Simulation summary

According to r2SCAN on HSE06 geometries, the scandium-scandium pair (Sc_Si–Sc_Si) in 4H-SiC (space group P6₃mc) (4H polytype, charge -1, spin 1/2, on the quasi-cubic site of Si and the quasi-cubic site of Si, about C1 symmetry, nucleus: C with 2 Si at 1.81 to 1.82 Å and 2 Sc at 2.09 to 2.12 Å, with the most spin) (remark: in a test radical the isotropic part was over 25% off the all-electron value) has an isotropic ¹³C hyperfine coupling constant of 77.1 MHz and a dipolar part of the ¹³C hyperfine interaction, (A∥ − A_iso)/2 of 52.0 MHz.
According to PBEsol on HSE06 geometries, the magnesium-nitrogen pair (Mg_C–N_C) in cubic diamond (C) (charge +1, spin 1, about C3v symmetry, nucleus: C with 4 C at 1.49 to 1.56 Å, 1.49 Å from the atom with the most spin, mean of 6 alike) has an isotropic ¹³C hyperfine coupling constant of -4.77 MHz, a dipolar part of the ¹³C hyperfine interaction, (A∥ − A_iso)/2 of 1.39 MHz and a net spin within the atom's Voronoi cell of 0.017 electrons.